r2SCAN+rVV10 predicts that SrCdO₂ in R3̄m has an energy of formation of -2.16 eV/atom.
r2SCAN gives Na₆MgSeS₃ in Pmn2₁ an energy of formation of -1.33 eV/atom.
r2SCAN+rVV10 gives LuWN₃ in Pmn2₁ (NSP calculation) an energy of formation of -1.23 eV/atom.
r2SCAN gives BaPd₅H₆ in P3m1 an energy of formation of -0.28 eV/atom.
r2SCAN+rVV10 gives MnSnO₂(OH)₂ in Pc an energy of formation of -1.58 eV/atom.
r2SCAN+rVV10 predicts that sodium selenide in I4₁/acd has an energy of formation of -1.18 eV/atom. As measured, Na2Se (Fm-3m) has a formation enthalpy of -341.4 kJ/mol (298 K).
r2SCAN predicts that CsHfF₅ in Pnma has an energy of formation of -3.84 eV/atom.
HSE06 gives Tl₂PtF₆ in Fm3̄m an energy of formation of -1.75 eV/atom.